Compound & Space group & System & Method & Remark & Result \\
\hline
monoclinic InGaZnO4 (indium gallium zinc oxide) & P2/m, monoclinic & missing gallium atom complexed with a missing oxygen atom, Ga and Zn ordered in rows, charge -1, on the O site with 2 Ga at 1.88 to 2.15 Å and 2 Zn at 1.97 Å, atom: Zn with 5 O at 1.95 to 2.11 Å, 3.0 Å from the defect & r2SCAN meta-GGA & - & ground-state Bader charge of Zn 1.35 e; Bader charge difference Δq of Zn (defective minus pristine crystal) 0.02 e \\
HO2⁻-driven oxidation in aqueous medium of the Si–Ge bond in a cluster mimicking SiGe beneath a native oxide film (Si(OSiH3)2(GeH3)-GeH3) & - & stepwise oxidation mechanism, 3 additional explicit waters, etchant concentration 1 mol/L & r2SCAN-D4/SMD//B3LYP-D4 & this method missed its lab check; the change with temperature is unreliable; rough, as its top isn't a saddle; ωB97M-V's barriers for Ge and SiGe are far above those from measured etch rates & log10 of the pseudo-first-order Eyring rate constant per bond in s⁻¹ at 80 °C and 1 mol/L etchant 6.5 \\
amorphous SiO2 surface model (OH coverage = 4.1 nm⁻²) & - & band of the torsion of OH bonded to Si (one mode per cell) at the reacting site before the step O-H* + Hf(NEtMe)4 → O-Hf(NEtMe)3* + HNEtMe, 1.5 nm² surface cell & DFT (PBEsol) & not checked against measurements; one small patch, and a learned potential made the glass; less sure, as it couples to atoms that were held & infrared band strength per cell for out-of-plane polarisation 9.4 km/mol \\
parallel bilayer of PtSe2 on GaSe midway between AbbA BcA and AbbA CaB stacking & - & stacking listed bottom to top, anions in uppercase, layers strained to a common in-plane lattice constant & optB86b-vdW & not checked against measurements & electrostatic potential jump from the vacuum below to the vacuum above -160.2 mV \\
cubic NiAl (nickel monoaluminide) & Pm-3m, cubic & vacancy-mediated migration of silicon, occupying the Al lattice site, associated with a missing Al atom & r2SCAN meta-GGA & - & silicon Bader net charge in the minimum-energy state 0.24 e; magnetic moment of Si in the lowest-energy state 0.0 μ_B; ΔV_rel (ground state) -8.6 Å3; shortest Si–Ni interatomic distance in the most stable configuration 2.36 Å; shortest Si–Al interatomic distance in the most stable configuration 2.89 Å \\
corundum (aluminium oxide) & - & substitutional sodium impurity at the aluminum site, charge -2, atom: O with 3 Al at 1.77 to 1.87 Å and 1 Na at 2.04 Å, 2.0 Å from the defect & HSE06 ΔSCF on r2SCAN geometries & such values missed their lab check & O 1s core-level binding energy shift from the defect-free crystal -1.75 eV \\
initially bare Cu(110), then modified (added Cl: 8.4 per nm²) & - & recoil ejection of Cl from the surface, kick along the outward normal to the Cl atom, which has 2 Cl-Cu bonds to the surface and is outermost, 0.72 nm² cell at 0 K & PBEsol on r2SCAN geometries & the same calculation in r2SCAN missed its lab check on differences between elements' cohesive energies & E_removal (neutral Cl to infinite separation, unrelaxed) 3.72 eV \\
formation of Al(CH3CH(CH2)CH3)2I* and Cu* from Al(CH3CH(CH2)CH3)2* and CuI* on the Al-terminated (001) facet of θ-phase CuAl2 & - & - & harmonic transition-state theory on rev-vdW-DF2 & this method missed its lab check on barriers; the barrier may be too low, as DFT didn't follow the whole path & log10 of the forward reaction rate per site in s⁻¹ at unit coverages and 200 °C 2.4; log10 of the forward reaction rate per site in s⁻¹ at unit coverages and 300 °C 4.0; log10 of the forward reaction rate per site in s⁻¹ at unit coverages and 400 °C 5.0 \\